First-principles data

Crystal  Space group  System  Method  Remark  Result
Sr<sub>3</sub>Ir<sub>7</sub>Zn<sub>2</sub>  R-3m  -  r²SCAN  -  elastic constant (C14) 8.9 GPa
fergusonite YTaO<sub>4</sub>  C2/c  tungsten dopant on a tantalum site, in the growth that favours it most  r²SCAN with HSE06 band edges  further charges may be stable  formation energy with Fermi level in mid gap -0.72 eV